We ran r2SCAN+rVV10 on the (130) surface of HgZn2Te3 (space group Imm2) and found that its surface energy is 0.44 J/m².
We ran r2SCAN+U+rVV10 on a (40$\bar{1}$) slab of red copper oxide (Cu$_2$O) (space group C2/m, #12) (remark: may be polar) and found that its surface energy is 1.13 J/m².
We ran r²SCAN on a (11$\bar{2}$2) slab of Sc$_2$Ga$_4$O$_9$ (space group P6$_3$/mcm, #193) (another cut) and found that its surface energy is 1.47 J/m².
When a (110) slab of NaAgBeSiS$_4$ (space group C222$_1$, #20) is calculated with r²SCAN, the surface energy is 0.21 J/m².
We ran r²SCAN on a (010) slab of monoclinic RhBi$_2$ and found that its surface energy is 0.78 J/m².
When the (01-14) surface of Pd3Au3Zn2Ga2Al2 (space group P-3m1) is calculated with r²SCAN (remark: perhaps lowered by a distortion), the surface energy is 0.88 J/m².
We ran r²SCAN on a (10$\bar{1}$0) slab of W$_2$Mo$_2$C$_3$ (space group P6$_3$/mmc, #194) and found that its surface energy is 3.28 J/m².
We ran r2SCAN+rVV10 on a (301) slab of ordered IrTe$_{1.5}$Se$_{1.5}$ (space group Pmn2$_1$, #31) and found that its surface energy is 0.76 J/m².
We ran r²SCAN on a (001) slab of CaGd$_2$Al$_4$SiO$_{12}$ (space group I4$_1$/acd, #142) (remark: may be polar) and found that its surface energy is 1.89 J/m².
We ran r2SCAN+rVV10 on a (012) slab of CsAgTe (space group Pmma, #51) and found that its surface energy is 0.29 J/m².
When a (0001) slab of AlB2-type titanium diboride (space group P6/mmm, #191) is calculated with r²SCAN, the surface energy is 4.42 J/m².
When a (010) slab of AgBi$_3$ (space group Imm2, #44) is calculated with r2SCAN+rVV10, the surface energy is 0.41 J/m².
We ran r2SCAN+U+rVV10 on a (001) slab of cupric chromate (CuCrO$_4$) (space group P$\bar{1}$, #2) and found that its surface energy is 0.24 J/m².
When a (130) slab of Li$_2$CuAl$_3$Ge$_6$N$_{12}$ (space group Pc, #7) is calculated with r²SCAN (remark: may be polar), the surface energy is 1.94 J/m².
When a (100) slab of B20 PtAl (space group P2$_1$3, #198) is calculated with r²SCAN, the surface energy is 1.55 J/m².
We ran r²SCAN on a (112) slab of ordered Zr$_{0.75}$Ti$_{0.25}$O$_2$ (space group I$\bar{4}$2m, #121) and found that its surface energy is 1.34 J/m².
When a (10$\bar{1}$2) slab of KNbTe$_2$ (space group P6$_3$/mmc, #194) is calculated with r2SCAN+rVV10, the surface energy is 0.52 J/m².
When a (100) slab of WFeSi (space group F$\bar{4}$3m, #216) (no spin) is calculated with r²SCAN (remark: may be polar), the surface energy is 3.44 J/m².
When a (11$\bar{2}$) slab of Zn$_3$Ga$_{10}$GeAs$_{14}$ (space group C2, #5) is calculated with r²SCAN, the surface energy is 0.74 J/m².
We ran r2SCAN+rVV10 on a (10$\bar{2}$) slab of Na$_{13}$Ta$_3$W$_2$Se$_{20}$ (space group Cc, #9) (remark: perhaps lowered by a distortion) and found that its surface energy is 0.28 J/m².
We ran r²SCAN on a (01$\bar{1}$2) slab of Ca$_8$Ga$_{12}$O$_{25}$(O$_2$) (space group R3m, #160) (remark: may be polar) and found that its surface energy is 1.29 J/m².
When a (33$\bar{1}$) slab of GaAl$_2$Sb$_3$ (space group Cc, #9) is calculated with r2SCAN+rVV10, the surface energy is 0.74 J/m².
When a (111) slab of Sr$_6$HfO$_8$ (space group Fm$\bar{3}$m, #225) is calculated with r²SCAN, the surface energy is 1.25 J/m².
We ran r²SCAN on a (210) slab of Ni$_2$ZnAl (space group Fm$\bar{3}$m, #225) (no spin) and found that its surface energy is 2.09 J/m².
We ran r²SCAN on a (20$\bar{1}$) slab of Sb$_3$AsS$_4$Br$_3$Cl (space group P1, #1) and found that its surface energy is 0.08 J/m².
When a (001) slab of Rb$_2$HfO$_2$F$_2$ (space group I4/mmm, #139) is calculated with r²SCAN, the surface energy is 0.12 J/m².
We ran GGA-PBEsol on a (10$\bar{1}$7) slab of Y$_2$Sc$_2$HfN$_5$ (space group R$\bar{3}$m, #166) and found that its surface energy is 1.65 J/m².
We ran r2SCAN+rVV10 on the (110) surface of Al2SnTe4 (space group I422) (remark: perhaps lowered by a distortion) and found that its surface energy is 0.25 J/m².
When a (10$\bar{1}$0) slab of La$_5$Ge$_3$ (space group P6$_3$/mcm, #193) is calculated with r2SCAN+rVV10, the surface energy is 1.05 J/m².
When the (103) surface of Au2SmSi2 (space group No. 139) is calculated with r²SCAN, the surface energy is 0.92 J/m².
When a (21$\bar{3}$0) slab of Ir$_3$Ga (space group P6$_3$/mmc, #194) is calculated with r²SCAN, the surface energy is 1.96 J/m².
We ran r2SCAN+rVV10 on a (20$\bar{2}$1) slab of Cd$_4$(BH$_4$)I$_7$ (space group P3m1, #156) and found that its surface energy is 0.21 J/m².